| Formula | Symmetry | System | Method | Remark | Result |
|---|---|---|---|---|---|
| ReCs$_{2}$FBr$_{5}$ | I4mm | neutral missing Cs atom, 36-atom simulation cell | mBEEF | not the ground state | net spin moment of the cell 11 μB; largest spin moment on one atom 2.306 μB |
| Zn$_{7}$CdTe$_{8}$ | P3m1 | Ga dopant on a Zn site (site 5 of 7), 1 out of 21 | DFT-LDA | doubtful | net spin moment of the cell 0.000 μB; largest spin moment on one atom 0.000 μB |
| ilmenite-type zinc metatitanate | - | Hf dopant on a Zn site, doped with 25% hafnium | PBEsol+SOC | - | net spin moment of the cell 1.998 μB; largest spin moment on one atom 0.553 μB; largest orbital moment on one atom, in size 0.016 μB |
| IrAcH$_{6}$ | R-3m | Zr dopant on an Ac site, 1 out of 4 | DFT (PBEsol) | doubtful | net spin moment of the cell 0.407 μB; largest spin moment on one atom 0.287 μB |
| C40 chromium disilicide | P6$_{2}$22 | Bi dopant on a Si site, 1 out of 18 | DFT (PBEsol) | - | net spin moment of the cell 0.938 μB; largest spin moment on one atom 0.192 μB |
| cubic perovskite strontium metasilicate | - | Cd dopant on a Si site, 1 out of 8 | r2SCAN+rVV10 | - | net spin moment of the cell 2 μB; largest spin moment on one atom 0.434 μB |
| AgC$_{4}$N$_{3}$ (silver(I) tricyanomethanide) | Cm | Mg dopant on an Ag site, 1 out of 4 | DFT-LDA | doubtful | net spin moment of the cell 0.330 μB; largest spin moment on one atom 0.063 μB |
| InAl7As8 | Pmm2 | neutral As vacancy (site 5 of 6), 32-atom cell | DFT (PBEsol) | doubtful: the moment doesn't fit the electron count, so bands are partly filled on this k-mesh | net spin moment of the cell 0.723 μB; largest spin moment on one atom 0.078 μB |